HSE06 predicts that a slab model of the (110) surface of HfPdCu (t ≈ 7 Å, outermost Cu atoms replaced with Mn) has a vacuum work function of 4.47 eV.

r2SCAN+rVV10 gives TiIrRhIn (space group I-4m2, #119) a DOS within ~0.4 eV of EF of 0.306 states/eV per atom.

PBEsol predicts that YPdBC (space group P4/nmm, #129) has a frequency of the lowest Γ-point optical mode (negative values denote imaginary frequencies) of 96.52 cm^-1.

r2SCAN gives a neutral zirconium vacancy in ZrTa2 (space group Fd-3m, #227) (24-atom supercell) a DOS within ~0.4 eV of EF of 1.287 states/eV per atom.

PBEsol predicts that the (100) surface of La2PdO2 (space group I4/mmm) (9.9 Å film) has a calculated band gap of 0.00 eV.

PBEsol predicts that hafnium replacing scandium in ScAg2Sb (space group P4/mmm, #123) (1 of 8 replaced) has a substitution energy E_sub of 0.87 eV.

HSE12s predicts that a neutral Y vacancy in Y2Ni4CuP3 (space group P-4m2) (40-atom cell) has a DOS within ~0.4 eV of EF of 0.334 states/eV per atom.

r2SCAN+D4 gives phosphorus replacing nitrogen (next to 2 Ga and 2 In) in ordered In0.25Ga0.75N (space group Pmm2, #25) (1 of 16 replaced) a substitution energy E_sub of 1.87 eV.

PET-MAD-S 1.6 (machine-learned potential) predicts that stannite Cu2CdGeSe4(100) surface (space group I-42m, #121) (d_slab = 14.3 Å) has a surface formation energy of 0.71 J/m^2.

PBEsol predicts that LaRh2CoGa4(11-20) surface (space group R-3m, #166) (d_slab = 6.2 Å) has a vacuum work function of 4.14 eV.

r2SCAN predicts that CsCl-type LuCd(110) surface (space group Pm-3m, #221) (d_slab = 7.7 Å) has a surface formation energy of 1.14 J/m^2.

PBEsol gives bromine replacing sulfur in Ag2CdSnS2Se2 (space group Fmm2, #42) (1 of 8 replaced) a substitution energy E_sub of 0.18 eV.

PBEsol gives MgHfPtZn(110) surface (space group F-43m, #216) (d_slab = 4.5 Å) a DOS within ~0.2 eV of EF of 0.801 states/eV per atom.

r2SCAN gives Ga4N3As (space group Pm, #6) a calculated occupied-unoccupied gap of 0.000 eV.

HSE06 gives P substituting for O (site 1 of 5) in monoclinic InVO4 (space group C2/m) (1 in 32) a calculated width of the largest electronic gap close to EF of 2.129 eV, a calculated occupied-unoccupied gap of 1.396 eV, a total magnetization of the cell of 1 μB and a largest on-site spin moment of 0.384 μB.

r2SCAN+SOC predicts that Ca5Ag (space group P4/mmm) has a DOS within ~0.2 eV of EF of 1.021 states/eV per atom.

r2SCAN+D3(BJ)-ATM gives a neutral tin vacancy (site 3 of 3) in ordered Sn0.3125Ge0.6875 (space group P-4m2, #115) (supercell of 32 atoms, under tin-rich conditions) (remark: doubtful) a defect formation enthalpy ΔHf of 1.87 eV.

r2SCAN predicts that cadmium replacing calcium in Ca2CuO3 (space group Immm, #71) (1 of 10 replaced) has a substitution energy E_sub of 4.26 eV.

MS-PBEl gives a neutral lanthanum vacancy in Ca4La (space group R-3m, #166) (35-atom supercell) a DOS within ~0.4 eV of EF of 1.176 states/eV per atom.

PBEsol predicts that Rb2AgRhCl6(110) surface (space group Fm-3m, #225) (d_slab = 14.0 Å) has a calculated band gap of 0.27 eV.

GAM predicts that Ge3Te4(110) surface (space group C2/m, #12) (d_slab = 11.4 Å) has a DOS within ~0.2 eV of EF of 0.374 states/eV per atom.

rVV10 gives BiSb2GaTe6 (space group P1) a calculated band gap of 0.20 eV.

r2SCAN predicts that ZrNbPd12Sb2 (space group I4/mmm, #139) has a volume per atom of 16.0 Å^3/atom.

HSE06 predicts that Pt5In (space group Cmmm, #65) has a DOS within ~0.2 eV of EF of 0.699 states/eV per atom.